DFT results

- monoclinic Au(NO2)(NO3)4 in P2_1/c: r²SCAN+rVV10 Au 5d orbital occupancy per atom 8.9, occupied Au 5d band center relative to the valence band maximum -3.30 eV, N 2p orbital occupancy per atom 1.9, occupied N 2p band center relative to the valence band maximum -8.41 eV, O 2p orbital occupancy per atom 4.3, occupied O 2p band center relative to the valence band maximum -3.66 eV
- tetragonal PuPb2 in I4_1/amd: DFT-r2SCAN Pu 6d orbital occupancy per atom 2.3, centroid of the occupied Pu 6d PDOS (E_F = 0) -2.88 eV, Pu 5f orbital occupancy per atom 5.5, centroid of the occupied Pu 5f PDOS (E_F = 0) -0.88 eV, Pb 6s orbital occupancy per atom 1.5, centroid of the occupied Pb 6s PDOS (E_F = 0) -8.46 eV
- CaScNpO6 in P-31c: DFT-r2SCAN O 2p orbital occupancy per atom 4.7, occupied O 2p band center relative to the valence band maximum -2.01 eV
- SnCl2F2 in P-1: r²SCAN+rVV10 F 2p orbital occupancy per atom 5.6, occupied F 2p band center relative to the valence band maximum -4.26 eV